First-principles data

[PBEsol (partly with r²SCAN force constants) + T-matrix and Boltzmann transport] 4H-SiC, P incorporated on the Si sublattice, 4H phase, silicon k position, q = +1, 1×10²⁶ defects/m³, orientation-averaged, no scattering by free electrons or holes (remark: the same calculation in r2SCAN missed its lab check on dopants that give free carriers; the defect's scattering is probably a little low): reduction in lattice thermal conductivity at room temperature = 4.0 %, increase in thermal resistivity at room temperature = 0.098 m K/kW